otherwise H-terminated Si(110), band of the symmetric Si-H stretch of SiH3 bonded to Si (one mode per cell) at the reacting site before the step Si2H5* → SiH* + SiH4(g) (at two bonded surface atoms (Si-Si2H5 and Si-H)), computational cell 1.3 nm² in area; r²SCAN+rVV10; harmonic frequency ω 2204 cm^-1; Morse estimate of the anharmonic vibrational wave number 2128 cm^-1; harmonic wavenumber with deuterium substituted for hydrogen 1569 cm^-1
alpha-cristobalite SiO2 (101) surface carrying 4.9 × 10¹⁴ single silanols/cm², band of the symmetric Si-Cl stretch of Cl bonded to Si (mixed with the motion of the slab's own bonds; skeletal bend at Si bonded to three Cl and O; one mode per cell) at the reacting site after the step O-H* + Si(nPr)Cl3 → O-SiCl3* + C3H8, computational cell 1.6 nm² in area; rev-vdW-DF2 (remark: such values missed their lab check in r2SCAN+rVV10; the product may have lower forms; less sure, as it couples to atoms that were held); harmonic frequency ω 436 cm^-1